DFT results

compound & functional & remark & result \\
\hline
amorphous Ge$_{29}$Se$_{16}$Si$_{13}$Te$_{42}$ & r²SCAN+rVV10 & a learned potential made the glass; this method failed its lab check; its conductivities tend to be low & Allen-Feldman thermal conductivity (100 K) 0.128 W/(m K); Allen-Feldman thermal conductivity (150 K) 0.134 W/(m K); Allen-Feldman thermal conductivity (200 K) 0.136 W/(m K); Allen-Feldman thermal conductivity (250 K) 0.137 W/(m K); Allen-Feldman thermal conductivity (400 K) 0.138 W/(m K); Allen-Feldman thermal conductivity (500 K) 0.139 W/(m K) \\
amorphous Ge$_9$S$_{44}$Sb$_{15}$Te$_{32}$ & r²SCAN+rVV10 & a learned potential made the glass; this method failed its lab check; its conductivities tend to be low & Allen-Feldman thermal conductivity at 300 K 0.151 W/(m K); thermal diffusivity at 300 K 0.117 mm²/s \\